formula, system, functional, remark, result
bare RuAl(110) surface, "ordered monolayer of the phosphonic acid C11H25O4P (R-PO(OH)2 → RPO3H* + ½ H2, R = 11-hydroxyundecyl)", optB88-vdW on rev-vdW-DF2 geometries, this kind of calculation missed its lab check; r2SCAN+rVV10's magnetism here may be an artefact, packing density with the lowest energy per molecule (out of 3.19 and 3.99) 3.19 molecules/nm²
bare Ni(111), "ordered monolayer of the amine C10H6F17N (R-NH2 → RNH2*, R = 1H,1H,2H,2H-perfluorodecyl)", BEEF-vdW on rev-vdW-DF2 geometries, this kind of calculation missed its lab check, "packing density with the lowest energy per molecule (out of 2.4, 2.75 and 3.21) 2.40 molecules/nm²"
bare (1-102) surface of α-Al2O3, "ordered monolayer of the sulfonic acid C18H38O3S (R-SO3H → RSO3* + H*, R = octadecyl, H* on a surface anion)", BEEF-vdW on rev-vdW-DF2 geometries, this kind of calculation missed its lab check, packing density with the lowest energy per molecule (out of 2.74 and 4.11) 2.74 molecules/nm²
pristine Au(111), "ordered monolayer of the alcohol C8H18O (R-OH → RO* + ½ H2, R = octyl)", BEEF-vdW on rev-vdW-DF2 geometries, this kind of calculation missed its lab check; without the herringbone reconstruction, "packing density with the lowest energy per molecule (out of 3.92, 4.58 and 5.49) 4.58 molecules/nm²"
pristine (10-10) surface of wurtzite ZnO, "ordered monolayer of the carboxylic acid C12H22O2 (R-COOH → RCOO* + H*, R = undec-10-enyl, H* on a surface anion)", BEEF-vdW on rev-vdW-DF2 geometries, this kind of calculation missed its lab check, "packing density with the lowest energy per molecule (out of 2.98, 3.98 and 4.47) 2.98 molecules/nm²"
"bare WC(0001), ending in W", "ordered monolayer of the thiol C10H5F17S (R-SH → RS* + ½ H2, R = 1H,1H,2H,2H-perfluorodecyl)", BEEF-vdW on rev-vdW-DF2 geometries, this kind of calculation missed its lab check, "packing density with the lowest energy per molecule (out of 2.28, 2.73 and 3.42) 2.73 molecules/nm²"
bare NiAl(110) surface, "ordered monolayer of the amine C10H6F17N (R-NH2 → RNH2*, R = 1H,1H,2H,2H-perfluorodecyl)", rev-vdW-DF2, this kind of calculation missed its lab check, "packing density with the lowest energy per molecule (out of 2.47, 2.89 and 3.46) 2.47 molecules/nm²"
pristine Al(111), "ordered monolayer of the sulfonic acid C10H5F17O3S (R-SO3H → RSO3* + ½ H2, R = 1H,1H,2H,2H-perfluorodecyl)", rev-vdW-DF2, this kind of calculation missed its lab check, "packing density with the lowest energy per molecule (out of 2.42, 2.9 and 3.63) 3.63 molecules/nm²"
bare rutile SnO2(110), "ordered monolayer of the phosphonic acid C12H11O3P (R-PO(OH)2 → RPO3H* + H*, R = biphenyl-4-yl, H* on a surface anion)", optB88-vdW on rev-vdW-DF2 geometries, "this kind of calculation missed its lab check; sensitive to the slab's thickness; at one density or more, not every molecule is bonded to the surface; at one density or more, protons moved, so the layer isn't quite the equation's product; at one density or more, a proton has passed between the heads, so the equation gives their average form", "packing density with the lowest energy per molecule (out of 2.33, 3.11 and 4.66) 2.33 molecules/nm²"
bare RuO2(110) surface, "ordered monolayer of the alcohol C4H10O (R-OH → RO* + H*, R = butyl, H* on a surface anion)", BEEF-vdW on rev-vdW-DF2 geometries, "this kind of calculation missed its lab check; r2SCAN+rVV10's magnetism here may be an artefact; at one density or more, protons moved, so the layer isn't quite the equation's product; at one density or more, without spin, though the layer may be magnetic", "packing density with the lowest energy per molecule (out of 2.55, 3.4 and 5.1) 2.55 molecules/nm²"
pristine Nb(110), "ordered monolayer of the thiol C12H26S (R-SH → RS* + ½ H2, R = dodecyl)", optB88-vdW on rev-vdW-DF2 geometries, this kind of calculation missed its lab check, "packing density with the lowest energy per molecule (out of 3.72, 4.34 and 5.21) 4.34 molecules/nm²"
pristine Ir(111), "ordered monolayer of the alcohol C8H18O (R-OH → RO* + ½ H2, R = octyl)", r2SCAN+rVV10 on rev-vdW-DF2 geometries, this kind of calculation missed its lab check, "packing density with the lowest energy per molecule (out of 3.93, 4.49 and 5.24) 3.93 molecules/nm²"